First-principles data

loss of one O atom from adsorbed HCO to the Rh(111) surface, leaving CH* and O*
functional: r2SCAN+rVV10//rev-vdW-DF2
remark: the same calculation in rev-vdW-DF2 missed its lab check; the slab's lower magnetic state isn't used
activation barrier from the adsorbed reactant: 1.32 eV